Calculated properties

- K₃Y₂BiO₆ (C2/m): DFT (r2SCAN) average Bader volume of K 18.6 Å³, average Bader volume of Y 12.8 Å³, average Bader volume of Bi 18.9 Å³, average Bader volume of O 16.2 Å³
- HfV2H4 (I41/a): DFT (r2SCAN) average Bader volume of Hf 12.6 Å³, average Bader volume of V 11.8 Å³, average Bader volume of H 5.1 Å³
- BaZnSi₃O₈ (P-1): DFT (r2SCAN) average Bader volume of Ba 25.8 Å³, average Bader volume of Zn 11.4 Å³, average Bader volume of Si 2.8 Å³, average Bader volume of O 17.8 Å³
- LaRhBi (P-62m): DFT (r2SCAN) average Bader volume of La 22.0 Å³, average Bader volume of Rh 23.5 Å³, average Bader volume of Bi 27.7 Å³
- Sc₄Au₂In₅ (P2/m): DFT (r2SCAN) average Bader volume of Sc 12.2 Å³, average Bader volume of Au 25.9 Å³, average Bader volume of In 28.1 Å³
- Hf₄MoGe₃ (I4/mcm): DFT (r2SCAN) average Bader volume of Hf 15.5 Å³, average Bader volume of Mo 17.8 Å³, average Bader volume of Ge 21.1 Å³
- ordered Mg₀.₅Zn₀.₅Au (I-4m2): DFT (r2SCAN) average Bader volume of Mg 5.5 Å³, average Bader volume of Au 23.2 Å³, average Bader volume of Zn 13.7 Å³
- Sc5Mo (Cm): DFT (r2SCAN) average Bader volume of Sc 19.1 Å³, average Bader volume of Mo 41.7 Å³